Calculated properties

r²SCAN ΔSCF on r²SCAN+rVV10 geometries run on bare C54-phase TiSi₂(001), surface Ti atom (bonded to 8 Si, and to Br of the adsorbate; level with the adsorbate-free surface's top heavy atom) beside intact adsorbed HBr, coverage 0.64 × 10¹⁴ cm⁻² (remark: its lab check passed, but had no case like this; the thin slab distorts; the surface is metastable, as it has a lower form; at best metastable, as a reacted form is lower) finished: Ti 2p3/2 BE shift from the substrate signal = 0.51 eV, Ti 2p3/2 core-level shift excluding final-state screening, relative to the same line of the substrate = 0.87 eV, final-state relaxation term in BE(Ti 2p3/2) − BE(substrate Ti 2p3/2) = -0.36 eV
r²SCAN ΔSCF on r²SCAN+rVV10 geometries run on clean TiN(100) slab, surface Ti atom (bonded to 5 N, and to Cl of the adsorbate; 0.1 Å above the adsorbate-free surface's top heavy atom; one of 2 alike) beside the adsorbed product of the step HfCl3* → HfCl2* + Cl* (earlier: HfCl4 dissociates at its bond to Cl), coverage 0.86 × 10¹⁴ cm⁻² (remark: its lab check passed, but had no case like this; the product may have lower forms) finished: Ti 2p3/2 BE shift from the substrate signal = 0.58 eV, Ti 2p3/2 core-level shift excluding final-state screening, relative to the same line of the substrate = 0.64 eV, final-state relaxation term in BE(Ti 2p3/2) − BE(substrate Ti 2p3/2) = -0.06 eV